{"compound": "tetragonal (P42/nmc) ZrO2 with Ge on 6.25% of the cation sites", "system": "clamped to the polar phase's (001) plane at +1% biaxial strain, in its own lowest orientation, one quasi-random Zr30Ge2O64 cell", "method": "r2SCAN+rVV10", "remark": "the tetragonal cell is distorted, and is tetragonal only on average", "mean Born effective charge of Ge [e]": 3.96, "mean Born effective charge of Zr [e]": 5.35, "mean Born effective charge of O [e]": -2.63}